Calculated properties

reaction MoH2Cp2* → MoH2(cyclo[CCHCHCHCH])(Cp)* + H* on Mo/N-terminated β-Mo2N(001)
functional: harmonic transition-state theory on RPBE//rev-vdW-DF2
remark: an adsorbate's ring lies on the surface, and has nearly left its metal; it probably has a faster way to split
log10 of the rate constant of the forward reaction in s⁻¹ at 200 °C: 7.0
log10 of the rate constant of the forward reaction in s⁻¹ at 300 °C: 7.9
log10 of the rate constant of the forward reaction in s⁻¹ at 400 °C: 8.6
300 °C reverse rate constant per site at unit coverages, log10(k/s⁻¹): 4.8

the reaction Hf(MeCp)2(CH3)* → Hf(MeCp)(CH3)* + (MeCp)* on Hf/N-terminated HfN(100)
functional: harmonic transition-state theory on r2SCAN+rVV10//rev-vdW-DF2
remark: the same calculation in rev-vdW-DF2 missed its lab check on barriers; DFT didn't follow the whole path
log10 of the rate constant of the forward reaction in s⁻¹ at 200 °C: 5.8
log10 of the rate constant of the forward reaction in s⁻¹ at 300 °C: 7.2
log10 of the rate constant of the forward reaction in s⁻¹ at 400 °C: 8.2
300 °C reverse rate constant per site at unit coverages, log10(k/s⁻¹): -2.0

the reaction Ni(tmeda)Cl2* → Ni(tmeda)Cl* + Cl* on Ni/Si-terminated NiSi(111) precovered with 5.2 Cl per nm², 1.54 nm² cell, tmeda: tetramethylethylenediamine
functional: harmonic transition-state theory on rev-vdW-DF2
remark: this method missed its lab check on clean surfaces' barriers; the layer rearranges into a higher form than its reference, and a lower one may exist; the search may have missed a lower arrangement of the layer; may be too fast, as any rise to the separated fragments isn't counted
log10 of the rate constant of the forward reaction in s⁻¹ at 200 °C: 12.1
log10 of the rate constant of the forward reaction in s⁻¹ at 300 °C: 12.2
log10 of the rate constant of the forward reaction in s⁻¹ at 400 °C: 12.2

scission of surface-bound CH$_{2}$OH into surface-bound CH$_{2}$ and OH on the Al/Ru termination of RuAl(110)
functional: harmonic transition-state theory on RPBE//rev-vdW-DF2
log10 of the rate constant of the forward reaction in s⁻¹ at 200 °C: 11.6
log10 of the rate constant of the forward reaction in s⁻¹ at 300 °C: 11.9
log10 of the rate constant of the forward reaction in s⁻¹ at 400 °C: 12.1
300 °C reverse rate constant per site at unit coverages, log10(k/s⁻¹): 2.4

Rh(CH$_{2}$CHCH$_{2}$)(CO)$_{2}$* dissociation to Rh(CH$_{2}$CHCH$_{2}$)(CO)* and CO* on Al–Rh-terminated RhAl(110) with an adlayer of 15.8 Al atoms nm⁻², in-plane cell area 1.01 nm²
functional: harmonic transition-state theory on r2SCAN+rVV10//rev-vdW-DF2
remark: the same calculation in rev-vdW-DF2 missed its lab check on clean surfaces' barriers; the surface itself rearranges; may be too fast, as any rise to the separated fragments isn't counted
log10 of the rate constant of the forward reaction in s⁻¹ at 200 °C: 7.2
log10 of the rate constant of the forward reaction in s⁻¹ at 300 °C: 8.1
log10 of the rate constant of the forward reaction in s⁻¹ at 400 °C: 8.7
log10 of the reaction probability per gas-surface collision at 300 °C: 0.0

adsorbed CH$_{3}$CHCH$_{2}$ → adsorbed CH$_{3}$CHCH + adsorbed H on η2-CuAl(001) with Al/Cu termination, lattice axes labelled so that b < c < a
functional: harmonic transition-state theory on RPBE//rev-vdW-DF2
log10 of the rate constant of the forward reaction in s⁻¹ at 200 °C: 1.0
log10 of the rate constant of the forward reaction in s⁻¹ at 300 °C: 3.2
log10 of the rate constant of the forward reaction in s⁻¹ at 400 °C: 4.8
300 °C reverse rate constant per site at unit coverages, log10(k/s⁻¹): 7.6
log10 of the reaction probability per gas-surface collision at 300 °C: -9.7

NH$_{3}$* → NH$_{2}$* + H* step on the (211) facet of Rh precovered with 1.7 hfac per nm², 1.78 nm² cell, hfac: hexafluoroacetylacetonate
functional: harmonic transition-state theory on rev-vdW-DF2
remark: this method missed its lab check on clean surfaces' barriers; the layer has a lower arrangement that the search missed; the search may have missed a lower arrangement of the layer
log10 of the rate constant of the forward reaction in s⁻¹ at 200 °C: 1.9
log10 of the rate constant of the forward reaction in s⁻¹ at 300 °C: 3.8
log10 of the rate constant of the forward reaction in s⁻¹ at 400 °C: 5.1
300 °C reverse rate constant per site at unit coverages, log10(k/s⁻¹): 3.1

loss of one H atom from adsorbed SiH$_{4}$ to the Mo(110) surface, leaving SiH$_{3}$* and H*, at an iodine precoverage of 6.2 atoms per nm², in-plane cell area 1.12 nm²
functional: harmonic transition-state theory on rev-vdW-DF2
remark: this method missed its lab check on clean surfaces' barriers; the layer rearranges into a higher form than its reference, and a lower one may exist; it may split as it lands; the saddle is mainly another motion than the bond's breaking
log10 of the rate constant of the forward reaction in s⁻¹ at 200 °C: 11.7
log10 of the rate constant of the forward reaction in s⁻¹ at 300 °C: 12.2
log10 of the rate constant of the forward reaction in s⁻¹ at 400 °C: 12.5